Simulation summary

At the PBE level, Ni₃ZnC (Pm3̄m) shows an E_form of -0.1 eV atom⁻¹.
At the r2SCAN+U level, Sr₂CrRuO₆ (P4/mmm) shows an atomic volume of 12 Å³ per atom.
In the lab, TeO2 (P41212) shows a cohesive energy of 241.8 kcal/mol. At the diffusion Monte Carlo on cohesion (with LDA's fixed nodes) level, alpha-TeO₂ shows a DMC cohesive energy of 3.47 eV atom⁻¹.
At the r2SCAN level, Mn18Al19Si17 (P4mm) shows a calculated bandgap of 0.0 eV.
According to derived from r2SCAN and from the RPA on formation and cohesion (on PBE's orbitals), TiS (P-6m2) has a random-phase approximation (RPA) correction to the energy of formation of 0.04 eV atom⁻¹.
According to r2SCANh, La₃Ti₂N₅I₂ (Cmmm) has a calculated bandgap of 2.1 eV.
As measured, FeF2 (amorphous) has a saturation moment per atom of 1.3 μB (film, approximate; saturated at high field, below 21 K, magnetization). At the HSE06 level, rutile FeF₂ (P4₂/mnm) shows a net spin moment of 0.0 μB per atom.
According to PBE, CrSiS₃ (R3̄) has an atomic volume of 22 Å³ per atom.
At the r2SCAN+rVV10 level, Tl₂MnCr₂O₆ (C2/c) shows an E_form of -1.9 eV atom⁻¹.
In experiments on NaNO3 (nitratine), the bulk modulus is 25.8 GPa (single crystal, isothermal, single-crystal XRD). According to r2SCAN, NaNO₃ (P1̄) has a bulk elastic modulus of 21 GPa.
According to r2SCAN, ZrPb₂ (P6₂22) has an E_form of -0.2 eV atom⁻¹.
According to r2SCAN, ScNiAl₂ (Cmcm) has an atomic volume of 16 Å³ per atom.